{"compound": "Ag2MgGeS4", "space_group": "Pmn21", "method": "r2SCAN", "ΔH_f [eV atom⁻¹]": -0.6}
{"compound": "SrMg2RuH8", "space_group": "P-3m1", "method": "HSE06", "theoretical smallest direct band-gap energy E_g,dir [eV]": 4.30}
{"compound": "CoBeB", "space_group": "P21/m", "method": "r2SCAN", "theoretical density [g cm⁻³]": 5.69, "cohesion energy [eV atom⁻¹]": 5.03, "D(E_F) [per eV per atom]": 0.331}
{"compound": "PtV2Te3", "space_group": "P3m1", "method": "r²SCAN+rVV10", "remark": "the magnetic order is undecided", "net spin moment [μB per atom]": 0.4}
{"compound": "Mg3HfO5", "space_group": "C2/m", "system": "non-spin-polarized", "method": "r2SCAN", "theoretical density [g cm⁻³]": 5.48, "cohesion energy [eV atom⁻¹]": 5.97}
{"compound": "BeSn2N2", "space_group": "Pm", "method": "r2SCAN", "net spin moment [μB per atom]": 0.0}
{"compound": "Lu2FeCoC2", "space_group": "P42/mcm", "method": "r2SCAN", "site magnetic moment (max.) [μB]": 1.86, "μ_0M [T]": 0.00, "abs((N_↑ − N_↓)/(N_↑ + N_↓)) at E_F [%]": 0.00, "E(lowest non-FM order) − E(FM) [meV per magnetic atom]": -145}
{"compound": "MnNBr", "space_group": "Pmmn", "method": "r²SCAN+rVV10 fit to orders, Monte Carlo", "magnetic ordering temperature from energy mapping [K]": 199}
{"compound": "Al4Si3", "space_group": "P-4m2", "method": "r2SCAN", "ΔH_f [eV atom⁻¹]": 0.1}
{"compound": "Ba3Zn3Bi4", "space_group": "Pnna", "method": "r2SCAN", "volume per atom [Å³ per atom]": 34}
{"compound": "Cu4MoO5", "space_group": "C2/m", "method": "r2SCAN", "net spin moment [μB per atom]": 0.0}
{"compound": "Zn3Ge3N4", "space_group": "P2", "method": "r2SCAN", "volume per atom [Å³ per atom]": 13}